Computed values

PW6B95-D3(BJ)//ωB97X-D3(BJ) run on the reactant complex of the gas-phase oxidative addition Cu(hfac) + NH3 → CuH(hfac)(NH2), singlet; hfac: hexafluoroacetylacetonate (remark: not checked against measurements) finished: ΔH(298 K) relative to separated reactants = -126.2 kJ mol⁻¹
r²SCAN+rVV10 run on α-cristobalite SiO2(101) with 4.9 single silanols per nm², band of the bend of OH bonded to Si (mixed with the Si-O stretch of OH bonded to Si; motion of the slab's own bonds; the higher in wavenumber of 2 such; 2 modes per cell) at the reacting site before the step O-SiMe3* + MoO2Cl2 → O-MoO2Cl* + SiMe3Cl (earlier: SiMe3(NMe2) binds at O-H and loses NMe2 as HNMe2), 1.6 nm² cell (remark: not checked against measurements) finished: out-of-plane IR intensity per cell = 0.5 km/mol
PBEsol run on cubic zinc-blende ZnO with Al substituted on 8.33% of the cation sites and 4.17% of the cation sites left vacant for charge compensation, stress-free, Zn42Al4O48 SQS supercell, one configuration (remark: not checked against measurements) finished: ΔE relative to wurtzite = 17.9 meV per formula unit
PBEsol on r²SCAN geometries run on interstitial Mg atom in amorphous SiOC with 9% C and no H, total charge 0, sample mean over the set of cells (remark: not checked against measurements; the glass is a bond-switching model; a lower path may be missing; charge or spin leaves the guest in some cells) finished: Em (10 Å, from lowest-energy site) = 2.72 eV
r2SCAN run on non-crystalline In–Ga–Zn oxide with [In]:[Ga]:[Zn] = 3:2:1, Ga atom (bonded to 4 O; 3.76 Å from the defect) at interstitial H (charge -1; as a hydroxyl; nearest metals Ga at 2.5 Å, In at 2.6 Å, Zn at 2.6 Å, Zn at 3.0 Å and In at 3.1 Å) (remark: not checked against measurements; a learned potential made the glass; it may ionize in a larger cell; metals trap two of the electrons, and in HSE06 such forms are almost never as stable as charge +1; includes a lasting rearrangement of the glass; without the cell's charged background, about 0.2 eV higher per unit of positive charge; with the core hole its sign may differ) finished: initial-state Ga 1s core-level binding energy shift relative to the Ga average in the defect-free film = -0.03 eV, Ga 1s binding energy shift in the initial-state approximation, relative to the same atom without the defect = 0.04 eV
B3LYP-D4/C-PCM with no outer waters run on aqueous-phase [La(C3H2O4)(OH)(H2O)6], distorted dodecahedral, singlet, ligand bound by 1 carboxyl O; ligand, in any protonation state: malonate finished: oxygen–hydrogen bond length for the most positive hydrogen = 0.970 Å, zero-point vibrational energy (ZPVE) = 547.3 kJ mol⁻¹, coordination number of La = 8
a mean-field microkinetic model on rev-vdW-DF2 (worse than guessing on published processes) run on iridium thermal ALD on Ir(211) with [Ir(η⁵-C5H4Me)(η⁴-1,3-C6H8)] as the metal source and O2 as the counter-reactant, doses: 10 Pa for 2 s then 100 Pa for 10 s, with 5 s purges, chd: 1,3-cyclohexadiene (remark: this model missed its lab check; every site acts as a step edge in the model; the precursor already loosens a ligand as it lands; the model has no sink for the precursor's carbon, so any that stays limits growth; crowding rests on a rough rule; rests on which adsorbates are assumed to crowd each other; the precursor may go on decomposing, so the real window may end far lower; the film may be impure; by-products leave only because the model's crowding weakens their binding; the window has gaps; near this end, the outcome rests on a by-product's vapour pressure, which is very unsure; near this end, growth that counts as self-limited may still rise with the dose; near this end, a gap in growth may be false, as a full layer can jam in the model) finished: bottom of the ALD process temperature window, scan of 50–400 °C = 325 °C
PBEsol on HSE06 geometries run on hafnon (hafnium silicate), complex of a P-on-Si substitution and an Y-on-Hf substitution, charge -1, spin 1/2, about C1 symmetry, nucleus: Y with 8 O at 2.22 to 2.41 Å, part of the defect, 3.79 Å from the atom with the most spin (remark: this charge is never the stable one; the isotropic part lacks core polarization) finished: A_iso(⁸⁹Y) = -1.37 MHz, ⁸⁹Y uniaxial hyperfine constant (A∥ − a_iso)/2 = -0.13 MHz